We ran vdW-DF2 on RuCp2 adsorbed on bare Ta(110) (coverage 0.81 per nm², intact) (remark: partly dissociated, with a bond stretched by over 18%) and found that its shortest bond from adsorbate Ru to surface Ta is 2.75 Å.